Calculated properties

Crystal  Space group  System  observed  Theory  Remark  Result
C2Hf3N2Zr  P4mm  neutral vacancy on the Hf sublattice (site 1 of 3), vs. pure elements, 32 atoms/cell  -  SevenNet-0 (machine-learned potential)  -  defect formation energy 5.90 eV
Cu3LaPtY3  Pmm2  -  -  MACE-MPA-0 (machine-learned potential)  -  cell volume per atom 22.9 Å^3/atom
TiSi2-type Al2Ru(100) slab  -  t_film = 8.2 Å  -  r²SCAN  -  E_surf 2.60 J m-2
AsIr2La2P3Ru2  C2  -  -  rVV10+SOC  -  cell volume per atom 19.0 Å^3/atom
GeSi3W2  P21/m  Al-on-Ge substitution, 1 in every 4 substituted  -  r²SCAN  -  ΔE_sub -0.75 eV
platinum monoboride  R-3m  -  -  r²SCAN+SOC  doubtful  mean density of states in a window of roughly ±0.4 eV centred on EF 0.208 states/eV per atom
As4Cu3NiSr2  P-4m2  neutral Ni on the Cu site (4-fold site), vs. pure elements, 30 atoms/cell  -  r²SCAN+rVV10  -  defect formation energy -0.14 eV
GeIrTi  Pnma  neutral Ti on the Ge site, vs. pure elements, 24 atoms/cell  -  PBEsol  -  defect formation energy 1.09 eV
GaAs  P42/mnm  (100) surface, 17.3 Å film  bulk GaAs (F-43m): band gap 1.4 eV (300 K)  HSE06  -  calculated energy gap 1.64 eV
Mn4NbZr  P-3m1  -  -  MACE-MPA-0 (machine-learned potential)  -  cell volume per atom 13.9 Å^3/atom
FeHf3  Cmcm  -  -  SevenNet-0 (machine-learned potential)  -  cell volume per atom 19.5 Å^3/atom
CsCrTe2  R3m  neutral Te vacancy (site 1 of 2), 28-atom cell, from the pure elements  -  LDA  doubtful: it includes the strain energy of another functional's geometry  defect formation energy 2.53 eV
ZrNiCuAl  F-43m  (110) surface, 8.6 Å film  -  HSE12s  doubtful: it includes the strain energy of another functional's geometry  E_surf 1.93 J m-2
LaPt(110) slab  Fm-3m  t_film = 4.2 Å  -  CHGNet 0.3.0 (machine-learned potential)  -  E_surf 0.69 J m-2
C11b PdTi2(101) slab  -  t_film = 5.9 Å  -  AM05  -  mean density of states in a window of roughly ±0.2 eV centred on EF 1.351 states/eV per atom
GaO4Ru  -  slab model of the (001) surface, film thickness ca. 8 Å, Miller indices {101} referred to the underlying tetragonal lattice  -  v2-sregTM  -  net spin moment 0.06 μ_B/atom